compound  system  theory  intrinsic atomic orbital charge on Cu [e]  intrinsic atomic orbital charge on the H2P2O7 ligand [e]  mean intrinsic atomic orbital charge per water ligand [e]  intrinsic atomic orbital charge on the most positive H [e]
[Cu(H2P2O7)(H2O)2]- in aqueous media  distorted T-shaped, singlet, ligand bound by 1 phosphoryl O, protonated at phosphoryl O ×2; ligand, in any protonation state: pyrophosphate  ωB97M-V/SMD//B3LYP-D4 with no outer waters  0.73  -1.78  0.03  0.440